Simulation summary

Calculations on the reaction Sc* + 3 F* + HCOOH(g) → Sc vacancy + ScF2(HCOO)(g) + HF(g) at a top Sc atom (originally bonded to 5 F) on fivefold site on the (100) surface of ScF3 (in-plane supercell area: 1.62 nm2) with r²SCAN+rVV10 (remark: this method missed its lab check on which materials etch; the vacancy's form may be peculiar to r2SCAN+rVV10) yield an overall reaction energy per atom removed of 5.03 eV.
Calculations on the reaction Hf* + 4 F* + HBr(g) → Hf vacancy + HfF3Br(g) + HF(g) at a top Hf atom (originally bonded to already come out onto the surface, 6.3 Å from its site, and has 6 F) on fluorinated monoclinic HfO2(-111), with 18.3 F per nm² (in a rebuilt form of the surface, 1.31 nm² cell) with ωB97M-V//r²SCAN+rVV10 (remark: r2SCAN+rVV10 missed its lab check on which materials etch; the surface has many rebuilt forms, and lower ones may exist; the surface is metastable, as it has a lower form) yield an overall reaction energy per atom removed of 3.12 eV.
With HSE06-D3(BJ)//r²SCAN+rVV10, we obtain for the reaction Al* + 3 F* + THF(g) → Al vacancy + AlF3(THF)(g) at a top Al atom (originally bonded to 5 F) on α-AlF3(01-12) at its fivefold site (1.92 nm² cell) (remark: not checked against measurements) an overall reaction energy per atom removed of 3.55 eV.
Calculations on the etch reaction CdF2(s) + Hhfac(g) → CdF(hfac)(g) + HF(g) of bulk CdF2 [Fm-3m] with RPBE//r²SCAN+rVV10 (remark: only r2SCAN+rVV10 has a lab check's verdict) yield an overall reaction energy per atom removed of 1.30 eV.
With rev-vdW-DF2//r²SCAN+rVV10, we obtain for the reaction In* + 3 H(Me2amd)(g) → In vacancy holding 3 H + In(Me2amd)3(g) (Me2amd = N,N'-dimethylacetamidinate) at a top In atom (originally bonded to 5 O) on clean In2O3(111) surface of the bixbyite phase (in-plane supercell area: 1.78 nm2) (remark: r2SCAN+rVV10 missed its lab check on which materials etch) an overall reaction energy per atom removed of 0.02 eV.
Calculations on the reaction Mg* + 2 F* + 2 Hhfac(g) → Mg vacancy + Mg(hfac)2(g) + 2 HF(g) at a top Mg atom (originally bonded to 5 F) on MgF2 (110) (in-plane supercell area: 1.58 nm2) with ωB97M-V//r²SCAN+rVV10 (remark: r2SCAN+rVV10 missed its lab check on which materials etch) yield an overall reaction energy per atom removed of 4.08 eV.
Calculations on the reaction Al* + 3 F* + 2 CH3CN(g) → Al vacancy + AlF3(CH3CN)2(g) at a top Al atom (originally bonded to 3 O and 3 F) on fluorinated α-Al2O3(0001), with 15.3 F per nm² (1.37 nm² cell) with HSE06-D3(BJ)//r²SCAN+rVV10 (remark: not checked against measurements) yield an overall reaction energy per atom removed of 2.76 eV.
With ωB97M-V//r²SCAN+rVV10, we obtain for the reaction Li* + F* + CH3CN(g) → Li vacancy + LiF(CH3CN)(g) at a top Li atom (originally bonded to 5 F) on LiF (100) (in-plane supercell area: 1.18 nm2) (remark: not checked against measurements) an overall reaction energy per atom removed of 3.24 eV.
Calculations on the etch reaction YF3(s) + 2 H2(g) → YH2F(g) + 2 HF(g) of bulk crystalline YF3 [Pnma] with ωB97M-V//r²SCAN+rVV10 (remark: only r2SCAN+rVV10 has a lab check's verdict) yield an overall reaction energy per atom removed of 9.48 eV.
Calculations on the etch reaction NiCl2(s) + 2 PEt3(g) → NiCl2(PEt3)2(g) of bulk NiCl2 [R-3m] with rev-vdW-DF2//r²SCAN+rVV10 (remark: only r2SCAN+rVV10 has a lab check's verdict; another spin state is close in energy) yield an overall reaction energy per atom removed of -1.59 eV.
Calculations on the reaction Hf* + 4 F* + 2 Sn(acac)2(g) → Hf vacancy + HfF2(acac)2(g) + 2 SnF(acac)(g) at a top Hf atom (originally bonded to already come out onto the surface, 6.3 Å from its site, and has 6 F) on fluorinated monoclinic HfO2(-111), with 18.3 F per nm² (in a rebuilt form of the surface, 1.31 nm² cell) with RPBE//r²SCAN+rVV10 (remark: r2SCAN+rVV10 missed its lab check on which materials etch; the surface has many rebuilt forms, and lower ones may exist; the surface is metastable, as it has a lower form) yield an overall reaction energy per atom removed of 0.09 eV.
Calculations on the reaction Zn* + 2 F* + 2 H(Me2amd)(g) → Zn vacancy + Zn(Me2amd)2(g) + 2 HF(g) (Me2amd = N,N'-dimethylacetamidinate) at a top Zn atom (originally bonded to 5 F) on ZnF2 (110) (in-plane supercell area: 1.65 nm2) with HSE06-D3(BJ)//r²SCAN+rVV10 (remark: r2SCAN+rVV10 missed its lab check on which materials etch) yield an overall reaction energy per atom removed of 3.45 eV.
Calculations on the reaction Hf* + 4 F* + 2 H(Me2amd)(g) → Hf vacancy + HfF2(Me2amd)2(g) + 2 HF(g) (Me2amd = N,N'-dimethylacetamidinate) at a top Hf atom (originally bonded to 6 F) on HfF4 (100) (in-plane supercell area: 1.52 nm2) with RPBE//r²SCAN+rVV10 (remark: r2SCAN+rVV10 missed its lab check on which materials etch) yield an overall reaction energy per atom removed of 2.03 eV.
With r²SCAN+rVV10, we obtain for the etch reaction AgCl(s) + HNMe2(g) → Ag(NMe2)(g) + HCl(g) of bulk crystalline AgCl [Fm-3m] an overall reaction energy per atom removed of 4.14 eV.
Calculations on the reaction La* + 3 F* + Ga(NMe2)3(g) → La vacancy + LaF2(NMe2)(g) + GaF(NMe2)2(g) at a top La atom (originally bonded to 9 F) on LaF3 (0001) (in-plane supercell area: 1.33 nm2) with rev-vdW-DF2//r²SCAN+rVV10 (remark: r2SCAN+rVV10 missed its lab check on which materials etch) yield an overall reaction energy per atom removed of 6.08 eV.
With ωB97M-V//r²SCAN+rVV10, we obtain for the reaction Zn* + 2 CH3SH(g) → Zn vacancy holding 2 H + Zn(SCH3)2(g) at a top Zn atom (originally bonded to 3 O) on ZnO(10-10) (wurtzite, P6_3mc, bare surface) (in-plane supercell area: 1.34 nm2) (remark: r2SCAN+rVV10 missed its lab check on which materials etch) an overall reaction energy per atom removed of -0.24 eV.